DFT results

At the r²SCAN level, LaCu$_2$Zn$_2$ (I4/mmm, No. 139) (+3% biaxial strain in the (110) plane) shows a calculated band gap of 0.00 eV.
At the r2SCAN+D3(BJ)-ATM level, Zr$_4$Te$_3$Se (I4mm, No. 107) shows a formation energy of -1.12 eV/atom.
According to r²SCAN, Cs$_2$NaIrCl$_6$ (Fm$\bar{3}$m, No. 225) has a density of 4.199 g/cm³, a mean distance to the nearest neighbour of 2.668 Å, a lattice constant a of 10.31 Å and a mean distance from Cs to its 12 nearest neighbours of 3.653 Å.
According to PBEsol+SOC, Rb$_4$RuO$_4$ (C2/m, No. 12) has a net magnetic moment of 0.22 μB/atom.
According to SevenNet-l3i5 (machine-learned potential), SrPtZnAl$_2$ (I4mm, No. 107) has an elastic constant C44 of 23.70 GPa, a Poisson's ratio (Hill average) of 0.361, a longitudinal speed of sound in a polycrystal of 3.821 km/s, a transverse speed of sound in a polycrystal of 1.783 km/s and an elastic Debye temperature of 216.9 K.
At the HSE06 level, HfRhPt (Imm2, No. 44) (remark: doubtful: it relaxed to a cell whose proportions differ from the given one's by over 8%; without LO-TO splitting) shows a highest zone-center phonon frequency of 185 cm-1.
According to HSE06, TiRuAl$_6$ (P4/mmm, No. 123) has a lowest optical phonon at the zone centre (negative if imaginary) of 119.0 cm⁻¹.
At the r²SCAN level, HfCuIn (P63mc) shows a density of states within about 0.2 eV of the Fermi level of 0.225 states/eV per atom.
At the SevenNet-0 (machine-learned potential) level, AlCu (P6/mmm, No. 191) (+1.2% uniaxial strain along [1-100]) shows an energy relative to the unstrained cell of 0.665 meV/atom and a uniaxial stress, positive in tension of 1.143 GPa.
According to PET-OMat-S+D3(BJ) (machine-learned potential), In$_2$Al$_2$P$_3$N (Pmm2, No. 25) has a formation energy of -0.33 eV/atom.
According to PBEsol, Ti$_2$TaW$_3$ (Cmmm, No. 65) (remark: without LO-TO splitting) has a highest zone-center phonon frequency of 260 cm-1.
According to PBEsol, In$_4$GaAs$_3$Sb$_2$ (R3m, No. 160) (remark: without LO-TO splitting) has a highest zone-center phonon frequency of 217 cm-1.
According to r²SCAN, Al5P3Se3 (Pmm2) has a mean electron effective mass of 0.38 m_e.
According to BEEF-vdW, Sc$_5$Ga$_3$N$_8$ (R$\bar{3}$m, No. 166) (remark: doubtful: it includes the strain energy of another functional's geometry) has a formation energy of -1.13 eV/atom.
According to DD-r2SCANH, CsRbSn$_2$F$_6$ (Amm2, No. 38) has a calculated smallest direct gap of 4.873 eV.
According to SevenNet-0 (machine-learned potential), Hf$_2$GeN$_4$ (P$\bar{3}$m1, No. 164) (remark: without LO-TO splitting) has a highest zone-center phonon frequency of 873 cm-1.